Calculated properties

Within r2SCAN+rVV10, LaYAsTe (R3m) is found to have a ⟨V_Bader⟩(La) of 23.6 Å³, a ⟨V_Bader⟩(Y) of 16.6 Å³, a ⟨V_Bader⟩(As) of 34.7 Å³ and a ⟨V_Bader⟩(Te) of 41.1 Å³. Within DFT (r2SCAN), columbite-type MgV₂O₆ (Pbcn) is found to have a ⟨V_Bader⟩(Mg) of 4.7 Å³, a ⟨V_Bader⟩(V) of 6.4 Å³ and a ⟨V_Bader⟩(O) of 12.2 Å³. monoclinic metaboric acid (HBO₂) was studied in r2SCAN+rVV10, where its ⟨V_Bader⟩(H) equals 1.4 Å³, its ⟨V_Bader⟩(B) equals 1.4 Å³ and its ⟨V_Bader⟩(O) equals 15.3 Å³. intermetallic PdCuAu₁₄ (P4/mmm) was studied in DFT (r2SCAN), where its ⟨V_Bader⟩(Pd) equals 15.2 Å³, its ⟨V_Bader⟩(Cu) equals 11.6 Å³ and its ⟨V_Bader⟩(Au) equals 17.6 Å³.